Computed values

3R-GaSe, substitutional magnesium on the gallium site (site 1 of 2), 1 out of 14 by MACE-MPA-0+D3(BJ) (machine-learned potential) => ΔE_sub -0.15 eV
BaPd2Sb2 [P4/nmm, #129], substitutional lead on the antimony site (4-fold site), 1 out of 12 by r²SCAN => ΔE_sub 0.42 eV
stannite Cu2ZnSnSe4, substitutional zirconium on the copper site, 1 out of 10 by r²SCAN => ΔE_sub -0.32 eV
PbTiO3 [C2/c, #15], substitutional germanium on the lead site (site 2 of 2), 1 out of 8 by PBEsol => ΔE_sub 0.13 eV
MgGeP2 [I-42d], V substituting for Mg, 1 in 8 by HSE06 (remark: doubtful: it includes the strain energy of another functional's geometry) => ΔE_sub 0.78 eV
Ti2V5W5 [P3m1], Hf substituting for V (next to 2 Ti, 3 V and 9 W), 1 in 15 by WC (remark: doubtful: it includes the strain energy of another functional's geometry) => ΔE_sub 0.52 eV
Ti2SiMoC4 [P3m1, #156], substitutional gallium on the silicon site (site 1 of 2), 1 out of 6 by MACE-MPA-0 (machine-learned potential) => ΔE_sub 1.04 eV
Hf3Si [Pm-3n, #223], substitutional zirconium on the hafnium site, 1 out of 24 by BEEF-vdW (remark: doubtful: it includes the strain energy of another functional's geometry) => ΔE_sub -0.16 eV
Hg2Mo2O7 [P2/c, #13], substitutional platinum on the mercury site, 1 out of 8 by HSE06 => ΔE_sub 1.49 eV
M'-YTaO4 [P2/c], Bi substituting for Ta, 1 in 4 by LDA (remark: doubtful: it includes the strain energy of another functional's geometry) => ΔE_sub 7.68 eV
Rb4CdCl6 [R-3c, #167], substitutional potassium on the rubidium site (8-fold site), 1 out of 16 by PBEsol => ΔE_sub 0.08 eV
Y2CuGa [P4/mmm, #123], substitutional lithium on the gallium site, 1 out of 8 by HSE06 (remark: doubtful: it includes the strain energy of another functional's geometry) => ΔE_sub 1.26 eV